First-principles data

tetragonal Fr2PI5 (I4mm) by BEEF-vdW -> ΔEf -0.99 eV per atom
In2Ga2Al3P7 (R3m) by optB86b-vdW (remark: doubtful: it includes the strain energy of another functional's geometry) -> ΔEf -0.43 eV per atom
rhombohedral AuNa4RbP2 (R-3m) by DFT-HSE06 -> ΔEf -0.46 eV per atom
orthorhombic MoNbTa2P4 (Pmm2) by DFT-PBEsol -> ΔEf -0.98 eV per atom
kesterite CdCu2GeSe4 (I-4) by SCAN (remark: doubtful: it includes the strain energy of another functional's geometry) -> ΔEf -0.36 eV per atom
triclinic HfTeSe2S2 (P-1) by SevenNet-l3i5+D3(BJ) (machine-learned potential) -> ΔEf -0.76 eV per atom
CdBeZn2S4 (R3m) by DFT (LDA) -> ΔEf -0.86 eV per atom
HgPb3Sn2Te6 (C2/m) by SCAN+rVV10 (remark: doubtful: it includes the strain energy of another functional's geometry) -> ΔEf -0.24 eV per atom